When Ba2ZrTiO6 in Cmcm (2 + 2 superlattice) is calculated with HSE, the mean Zr–neighbor distance (6 nearest neighbors) is 2.094 Å.